Calculated properties

SrSc4Pd5 in P4/mmm, tetragonal
functional: r²SCAN
Bader volume averaged over Sr sites: 19.0 Å³
Bader volume averaged over Sc sites: 10.9 Å³
Bader volume averaged over Pd sites: 25.9 Å³

Ba2CuAu3 in Fmmm, orthorhombic
functional: r²SCAN
Bader volume averaged over Ba sites: 26.7 Å³
Bader volume averaged over Cu sites: 20.3 Å³
Bader volume averaged over Au sites: 30.5 Å³

Ti6CrRh5 in Cmmm, orthorhombic
functional: r²SCAN
Bader volume averaged over Ti sites: 9.7 Å³
Bader volume averaged over Cr sites: 15.1 Å³
Bader volume averaged over Rh sites: 20.2 Å³

Zr2Mn3Ir in R-3m, rhombohedral
functional: r²SCAN
Bader volume averaged over Zr sites: 14.8 Å³
Bader volume averaged over Mn sites: 14.7 Å³
Bader volume averaged over Ir sites: 24.2 Å³